At the transition-state theory on HSE06-D3(BJ)//r2SCAN+rVV10 level, the reaction HfCl4 → HfCl3* + Cl* at a full inhibitor layer of (dimethylamino)trimethylsilane (bound by SiMe3(NMe2) + H* → SiC3H9* + C2H7N; 2.8 per nm²), less one molecule per cell, on Cu₂O(100) with 5.6 bridging OH/nm² (model of native copper oxide) (surface cell area 1.43 nm², p = 10 Pa) (remark: not checked against measurements; from a constrained structure, not a true saddle; with estimated vibrations) shows an Arrhenius activation energy of the reaction from the adsorbed state at 250 °C of 0.43 eV, a log10[k(250 °C)/s⁻¹] for the adsorbed precursor state reacting of 9.9, a base-10 logarithm of the reverse rate coefficient in s⁻¹ at 250 °C of 5.4 and a log10(forward TOF / s⁻¹) at 250 °C, without the back reaction of 4.1.